Simulation summary

Formula	Space group	Case	Method	Result	measured
Li3FeNi4O8	C2/m	-	PBE+U	a-axis lattice constant 10.21 angstrom; unit-cell edge length b 5.857 angstrom; lattice parameter c 5.872 angstrom; lattice parameter β (conventional cell) 124.8 degrees	-
SrRuO3	I4/mcm	+1.2% uniaxial strain along [110]	DFT-LDA	a-axis lattice constant 5.492 angstrom; lattice parameter c 7.697 angstrom; density ρ 6.771 g/cc; average nearest-neighbour interatomic distance 2.057 angstrom; shortest O–neighbor distance in the first coordination shell 1.924 angstrom; distance from O to its farthest first-shell neighbor 1.985 angstrom	unstrained SrRuO3 (orthorhombic, Pnma): density 6.484 g/cm³
rhombohedral GaAlO3	R-3, rhombohedral	-	GGA-PBE	a-axis lattice constant 4.929 angstrom; lattice parameter c 13.40 angstrom; density ρ 5.114 g/cc; average nearest-neighbour interatomic distance 1.899 angstrom; shortest Ga–neighbor distance in the first coordination shell 1.934 angstrom; distance from Ga to its farthest first-shell neighbor 2.128 angstrom	-
trigonal In3Ga4AlSe8	P3m1, trigonal	uniaxial [1-100] strain of -1%	PBE+D3(BJ)	a-axis lattice constant 3.832 angstrom; lattice parameter c 32.58 angstrom; density ρ 5.106 g/cc; average nearest-neighbour interatomic distance 2.532 angstrom; shortest Al–neighbor distance in the first coordination shell 2.475 angstrom; distance from Al to its farthest first-shell neighbor 2.486 angstrom	-